- amorphous SiOₓ with x = 1.75 (modelled as Si40O70), reaction Si-Si + HF → Si-F + H-Si of one molecule with one Si-Si bond, at one 2.32 Å bond picked as typical, with the attacked Si bonded to 3 O and 1 Si, and the leaving Si to 3 O and 1 Si at angles of 104°, 114° and 115° to the bond, at the transition state: r2SCAN+rVV10 (remark: the glass is a bond-switching model; other bonds change too) partial-Hessian imaginary frequency (remaining host atoms fixed) 930 cm-1, Si–Si distance between the attacked center and the leaving atom 2.58 Å, Si···F separation of the attacked centre and the guest molecule's F 2.01 Å, distance between the F of the molecule and the transferred H 1.23 Å, interatomic distance between the departing Si and the migrating H 1.76 Å
- amorphous SiOₓ with x = 1.5 (modelled as Si44O66), reaction Si-Si + NH3 → Si-NH2 + H-Si of one molecule with one Si-Si bond, at one 2.34 Å bond picked as typical, with the attacked Si bonded to 2 O and 2 Si, and the leaving Si to 4 Si at angles of 96°, 97° and 104° to the bond, at the transition state: r2SCAN+rVV10 (remark: the glass is a bond-switching model; the highest of 2 saddles) partial-Hessian imaginary frequency (remaining host atoms fixed) 147 cm-1, Si–Si distance between the attacked center and the leaving atom 3.25 Å, Si···N separation of the attacked centre and the guest molecule's N 1.90 Å, distance between the N of the molecule and the transferred H 1.02 Å, interatomic distance between the departing Si and the migrating H 2.29 Å
- Hf2Si2O5N2 with an amorphous structure, reaction Si-N + NH3 → Si-NH2 + H-N of one molecule with one Si-N bond, at one 1.72 Å bond picked as typical, with the attacked Si bonded to 2 O and 2 N, and the leaving N to 3 Si at angles of 109° and 128° to the bond, at the transition state: r2SCAN+rVV10 (remark: a learned potential made the glass; other bonds change too; the attacked bond doesn't fully break) partial-Hessian imaginary frequency (remaining host atoms fixed) 1242 cm-1, interatomic distance from the attacked Si center to the leaving-group N 1.85 Å, Si···N separation of the attacked centre and the guest molecule's N 1.91 Å, distance between the N of the molecule and the transferred H 1.43 Å, interatomic distance between the departing N and the migrating H 1.25 Å
- amorphous TiO2, reaction Ti-O + NH3 → Ti-NH2 + H-O of one molecule with one Ti-O bond, at one 1.82 Å bond picked as typical, with the attacked Ti bonded to 5 O, and the leaving O to 2 Ti at an angle of 146° to the bond, at the transition state: r2SCAN+rVV10 (remark: a learned potential made the glass; other bonds change too; the attacked bond doesn't fully break) partial-Hessian imaginary frequency (remaining host atoms fixed) 665 cm-1, interatomic distance from the attacked Ti center to the leaving-group O 2.01 Å, Ti···N separation of the attacked centre and the guest molecule's N 2.30 Å, distance between the N of the molecule and the transferred H 1.46 Å, interatomic distance between the departing O and the migrating H 1.12 Å
- P2O5-SiO2 glass with an atomic ratio Si:P of 8:1 (model composition Si32P4O74), reaction Si-O + H2O → Si-OH + H-O of one molecule with one Si-O bond, transition state for attack on a representative 1.62 Å Si–O bond, attacked Si coordinated by 4 O, leaving O by 2 Si at 148° to that bond: r2SCAN+rVV10 (remark: the glass is a bond-switching model) partial-Hessian imaginary frequency (remaining host atoms fixed) 443 cm-1, interatomic distance from the attacked Si center to the leaving-group O 1.93 Å, Si···O separation of the attacked centre and the guest molecule's O 1.80 Å, distance between the O of the molecule and the transferred H 1.35 Å, interatomic distance between the departing O and the migrating H 1.09 Å
- Si28B24N54C8H10 model of amorphous SiBCN with 8 at.% hydrogen, reaction B-N + H2 → B-H + H-N of one molecule with one B-N bond, at one 1.55 Å bond picked for a low transition state, with the attacked B bonded to 3 N, and the leaving N to 2 B and 1 Si at angles of 105° and 118° to the bond, at the transition state: r2SCAN+rVV10 (remark: the glass is a bond-switching model) partial-Hessian imaginary frequency (remaining host atoms fixed) 160 cm-1, interatomic distance from the attacked B center to the leaving-group N 2.12 Å, interatomic distance from the attacked B center to the attacking H of the reacting molecule 1.57 Å, distance between the molecule's attacking and transferred hydrogen atoms 0.79 Å, interatomic distance between the departing N and the migrating H 2.10 Å
- Si3N4 with an amorphous structure, reaction Si-N + H2 → Si-H + H-N of one molecule with one Si-N bond, at the top of the reaction barrier for one typical 1.74 Å bond, first shell of the attacked Si: 4 N, of the leaving N: 3 Si at 93° and 145° to the bond: r2SCAN+rVV10 (remark: a learned potential made the glass; other bonds change too; the attacked bond doesn't fully break) partial-Hessian imaginary frequency (remaining host atoms fixed) 1316 cm-1, interatomic distance from the attacked Si center to the leaving-group N 1.85 Å, interatomic distance from the attacked Si center to the attacking H of the reacting molecule 1.64 Å, distance between the molecule's attacking and transferred hydrogen atoms 1.10 Å, interatomic distance between the departing N and the migrating H 1.27 Å
- porous organosilica glass (SiCOH) with Me/Si = 2/3 (simulation cell: Si27C18O45H54), reaction Si-O + H2O → Si-OH + H-O of one molecule with one Si-O bond, transition state for one representative 1.63 Å bond, attacked Si coordinated to 3 O and 1 C, leaving O coordinated to 2 Si at 133° to that bond: r2SCAN+rVV10 (remark: the glass is a bond-switching model) partial-Hessian imaginary frequency (remaining host atoms fixed) 577 cm-1, interatomic distance from the attacked Si center to the leaving-group O 1.88 Å, Si···O separation of the attacked centre and the guest molecule's O 1.89 Å, distance between the O of the molecule and the transferred H 1.27 Å, interatomic distance between the departing O and the migrating H 1.14 Å
- HfSiO4 with an amorphous structure, reaction Hf-O + NH3 → Hf-NH2 + H-O of one molecule with one Hf-O bond, at one 1.97 Å bond picked for a low transition state and for a low product, with the attacked Hf bonded to 6 O, and the leaving O to 2 Hf at an angle of 107° to the bond, at the transition state: r2SCAN+rVV10 (remark: a learned potential made the glass; other bonds change too; the attacked bond doesn't fully break) partial-Hessian imaginary frequency (remaining host atoms fixed) 693 cm-1, interatomic distance from the attacked Hf center to the leaving-group O 2.04 Å, Hf···N separation of the attacked centre and the guest molecule's N 3.37 Å, distance between the N of the molecule and the transferred H 1.57 Å, interatomic distance between the departing O and the migrating H 1.10 Å
- MgSiO3 with an amorphous structure, reaction Si-O + HF → Si-F + H-O of one molecule with one Si-O bond, at one 1.59 Å bond picked for a low transition state, with the attacked Si bonded to 4 O, and the leaving O to 1 Si and 2 Mg at angles of 90° and 135° to the bond, at the transition state: r2SCAN+rVV10 (remark: a learned potential made the glass; other bonds change too; the highest of 2 saddles; the attacked bond doesn't fully break) partial-Hessian imaginary frequency (remaining host atoms fixed) 67 cm-1, interatomic distance from the attacked Si center to the leaving-group O 1.68 Å, Si···F separation of the attacked centre and the guest molecule's F 2.17 Å, distance between the F of the molecule and the transferred H 1.58 Å, interatomic distance between the departing O and the migrating H 1.00 Å
- Si36O75H6 model of amorphous SiO2 with a 1:6 OH-to-Si ratio, reaction Si-OH + NH3 → Si-NH2 + H2O of one molecule with one Si-OH bond, at one 1.62 Å bond picked for a low product, with the attacked Si bonded to 4 O, and the leaving O to 1 H and 1 Si at an angle of 114° to the bond, at the transition state: r2SCAN+rVV10 (remark: the glass is a bond-switching model; the highest of 2 saddles) partial-Hessian imaginary frequency (remaining host atoms fixed) 732 cm-1, interatomic distance from the attacked Si center to the leaving-group O 1.80 Å, Si···N separation of the attacked centre and the guest molecule's N 1.87 Å, distance between the N of the molecule and the transferred H 1.48 Å, interatomic distance between the departing O and the migrating H 1.09 Å
- a-SiC:H (42 at.% H, Si40C44H60), reaction Si-H + H2 → Si-H + H2 of one molecule with one Si-H bond, at one 1.48 Å bond picked as typical, with the attacked Si bonded to H at 1.48, C at 1.84, C at 1.88 and C at 1.95 Å, and the leaving H to 1 Si, at the transition state: r2SCAN+rVV10 (remark: the glass is a bond-switching model; other bonds change too) partial-Hessian imaginary frequency (remaining host atoms fixed) 1226 cm-1, interatomic distance from the attacked Si center to the leaving-group H 1.74 Å, interatomic distance from the attacked Si center to the attacking H of the reacting molecule 1.71 Å, distance between the molecule's attacking and transferred hydrogen atoms 1.18 Å, separation between the leaving and transferred hydrogen atoms 0.94 Å